| compound | symmetry | case | theory | work function [eV] |
|---|---|---|---|---|
| cubic Mo3As(210) surface | #223 | - | r2SCAN | 4.54 |
| cubic antiperovskite Ca3AuN(211) surface | - | - | r2SCAN | 2.48 |
| monoclinic Y6RhSe5(10-1) surface | #12 | - | r2SCAN | 2.90 |
| tetragonal TaNi7P2(103) surface | #139 | spin-unpolarized | r2SCAN | 4.50 |
| hexagonal LaAl3C3(0001) surface | #194 | - | r²SCAN+rVV10 | 2.08 |
| Os2VGe | Fm-3m | (211) surface | r²SCAN+rVV10 | 4.74 |
| orthorhombic CoGa2Al(010) surface | #63 | - | r2SCAN | 4.44 |
| trigonal Hf20C16Sb8I(0001) surface | #164 | - | r²SCAN+rVV10 | 5.96 |
| rhombohedral Ni3Ga4(11-20) surface | #166 | spin-unpolarized | r2SCAN | 4.76 |
| MoSi2-type HfPd2(103) surface | - | - | r2SCAN | 4.16 |
| TaPt2 | Cmcm | (010) surface | r2SCAN | 4.98 |
| CaRh2Si2 | I4/mmm | (103) surface | r2SCAN | 3.96 |
| orthorhombic Nb6CoGa3(120) surface | #38 | - | r2SCAN | 4.23 |
| orthorhombic ThTiN2(102) surface | #62 | - | r2SCAN | 2.57 |
| cubic VW(310) surface | #221 | - | r2SCAN | 3.93 |
| tetragonal VFePt2(101) surface | #123 | - | r2SCAN | 4.62 |
| tetragonal LaPd3Si(110) surface | #99 | - | r2SCAN | 3.97 |
| Zn8Sc6Ti6N9 | P-3 | (0001) surface | r2SCAN | 4.49 |
| hexagonal NaAl3(10-10) surface | #194 | - | r2SCAN | 3.49 |
| perovskite SrVO3(211) surface | - | - | r2SCAN | 3.77 |
| orthorhombic Ti5Ge4(101) surface | #62 | - | PBEsol | 4.19 |
| tetragonal SrRhGe3(102) surface | #129 | - | r2SCAN | 4.03 |
| Be4Nb4N7 | P63/m | (0001) surface | r2SCAN | 3.53 |
| orthorhombic NbFeSi2(110) surface | #55 | - | r2SCAN | 4.18 |
| La3CTe | Pm-3m | (211) surface | r²SCAN+rVV10 | 2.51 |
| NiP | Cmc21 | (710) surface, no spin | r2SCAN | 5.23 |
| Fe3CoAl4 | P4/mmm | (110) surface | r2SCAN | 4.64 |
| tetragonal Pt3Sn(101) surface | #139 | - | r2SCAN | 4.88 |
| hexagonal ZnRe3N6(10-16) surface | #193 | - | PBEsol | 5.57 |
| tetragonal YGeCl(001) surface | #129 | - | r²SCAN+rVV10 | 2.71 |
| RuIr2Zn9 | R-3m | (02-21) surface | r2SCAN | 4.67 |
| triclinic PdRuIr2Te8(100) surface | #2 | - | r²SCAN+rVV10 | 4.92 |